Calculated properties

Task: estimate the PBEsol on HSE06 geometries result for the vacancy–Mo complex (V_In–Mo_In) in bixbyite In₂O₃ (charge +1, spin 1/2, on the In site with 6 O at a mean 2.18 Å and the In site with 6 O at a mean 2.19 Å, about C1 symmetry, nucleus: In with 6 O at 2.11 to 2.22 Å, 2.16 Å from the atom with the most spin) (remark: this charge is never the stable one; the isotropic part lacks core polarization).
Answer: ¹¹⁵In isotropic hyperfine constant -131 MHz and anisotropic ¹¹⁵In hyperfine interaction constant b (A∥ = a + 2b) -1.62 MHz